Calculated properties

We ran GGA-PBE on a (100) film of IrRh<sub>5</sub> (about 13 Å thick ({111} on the underlying cubic axes), with Co for the outermost Rh) and found that its mean distance to the closest neighbouring atom is 2.597 Å, its thickness d from the bottommost to the topmost atom is 10.73 Å and its d<sub>NN</sub> between a substituted site and the rest of the film is 2.544 Å. We ran GGA-PBE on the (100) face of Al<sub>5</sub>NP<sub>4</sub> (space group Imm2, no. 44) (3.7 Å film) and found that its mean distance to the closest neighbouring atom is 2.109 Å, its distance between the top and bottom atomic planes of the slab is 3.126 Å and its minimum nearest-neighbour distance is 1.810 Å. We ran GGA-PBE on the (100) surface of Ga3Al2Sb5 (space group I-4m2) (8.8 Å film) and found that its mean distance to the closest neighbouring atom is 2.682 Å, its distance between the top and bottom atomic planes of the slab is 7.219 Å and its minimum nearest-neighbour distance is 2.666 Å. When the (0001) face of D019 Co<sub>3</sub>Mo (6.1 Å film) is calculated with GGA-PBE, the mean distance to the closest neighbouring atom is 2.475 Å, the distance between the top and bottom atomic planes of the slab is 4.015 Å and the minimum nearest-neighbour distance is 2.469 Å. We ran GGA-PBEsol on the (100) face of NiPtSi<sub>2</sub> (space group Pmn2<sub>1</sub>, no. 31) (7.0 Å film) and found that its mean distance to the closest neighbouring atom is 2.302 Å, its distance between the top and bottom atomic planes of the slab is 5.275 Å and its minimum nearest-neighbour distance is 2.228 Å. We ran GGA-PBE on the (010) face of Sb<sub>2</sub>Se<sub>5</sub>Sn<sub>2</sub> (space group Cm, no. 8) (11.8 Å film) and found that its mean distance to the closest neighbouring atom is 2.668 Å, its distance between the top and bottom atomic planes of the slab is 9.542 Å and its minimum nearest-neighbour distance is 2.581 Å. When the (11-20) surface of InGaTe2 (space group R-3m) (4.3 Å film) is calculated with r²SCAN, the mean distance to the closest neighbouring atom is 2.872 Å, the distance between the top and bottom atomic planes of the slab is 2.879 Å and the minimum nearest-neighbour distance is 2.835 Å. When the (11-20) face of N<sub>2</sub>NbTa (space group P-6m2, no. 187) (7.4 Å film) is calculated with GGA-PBE, the mean distance to the closest neighbouring atom is 2.105 Å, the distance between the top and bottom atomic planes of the slab is 5.929 Å and the minimum nearest-neighbour distance is 2.009 Å. When the (100) face of Ca<sub>2</sub>MgPdZn (space group Imm2, no. 44) (6.5 Å film) is calculated with GGA-PBEsol, the mean distance to the closest neighbouring atom is 2.735 Å, the distance between the top and bottom atomic planes of the slab is 4.445 Å and the minimum nearest-neighbour distance is 2.521 Å. When the (11-20) face of BiIn<sub>2</sub>P (space group R3m, no. 160) (6.6 Å film) is calculated with GGA-PBEsol, the mean distance to the closest neighbouring atom is 2.634 Å, the distance between the top and bottom atomic planes of the slab is 5.341 Å and the minimum nearest-neighbour distance is 2.524 Å. We ran GGA-PBE on a (001) film of MoNi (about 11 Å thick ({001} on the underlying tetragonal axes), with Mn for the outermost Mo) and found that its mean distance to the closest neighbouring atom is 2.532 Å, its thickness d from the bottommost to the topmost atom is 9.146 Å and its d<sub>NN</sub> between a substituted site and the rest of the film is 2.518 Å. We ran GGA-PBEsol on the (10-10) face of α-quartz silicon(IV) oxide (10.0 Å film) and found that its mean distance to the closest neighbouring atom is 1.598 Å, its distance between the top and bottom atomic planes of the slab is 9.145 Å and its minimum nearest-neighbour distance is 1.519 Å. When a sheet of 2H-WS2 (space group P63/mmc) (2 layers) is calculated with rev-vdW-DF2, the mean distance to the closest neighbouring atom is 2.417 Å, the thickness d from the bottommost to the topmost atom is 9.384 Å and the mean interlayer spacing ⟨d⟩ is 6.228 Å. We ran GGA-PBE on the (110) surface of MoNiSi (space group F-43m) (5.9 Å film) and found that its mean distance to the closest neighbouring atom is 2.329 Å, its distance between the top and bottom atomic planes of the slab is 5.207 Å and its minimum nearest-neighbour distance is 2.227 Å. We ran GGA-PBE on the (101) surface of LaMn2Si2 (space group I4/mmm) (7.5 Å film) and found that its mean distance to the closest neighbouring atom is 2.472 Å, its distance between the top and bottom atomic planes of the slab is 6.196 Å and its minimum nearest-neighbour distance is 2.299 Å. We ran GGA-PBE on the (010) face of C<sub>6</sub>Ti<sub>2</sub>VZr<sub>3</sub> (space group C2/m, no. 12) (4.8 Å film) and found that its mean distance to the closest neighbouring atom is 2.152 Å, its distance between the top and bottom atomic planes of the slab is 3.126 Å and its minimum nearest-neighbour distance is 2.113 Å.